First-principles data

[LAK on r²SCAN geometries] amorphous InGaZnO4 (cooled at 270 K/ps), O atom (bonded to 2 In and 1 Zn; 3.16 Å from the defect) at interstitial H (charge -1; as H on metal; nearest metals Zn at 1.7 Å, In at 1.9 Å, Ga at 2.9 Å, In at 3.1 Å and Ga at 3.5 Å) (remark: such values missed their lab check; a learned potential made the glass; usually not the lowest form at this charge; includes a lasting rearrangement of the glass): electric quadrupole coupling constant C_Q of the O-17 nucleus = 3.87 MHz